Q: What does r2SCAN give for RuO$_{2}$ (ruthenium oxide) in No. 136 (rutile-type structure, in shear on (010) along [001], other stresses relaxed) (remark: run without spin, though a magnetic state lies lower at the highest stress; past the first instability in r2SCAN)?
A: The length of the most stretched Ru–O bond at 26.2% shear strain is 2.083 Å and the length of the most stretched Ru–O bond at 27.1% shear strain is 2.090 Å.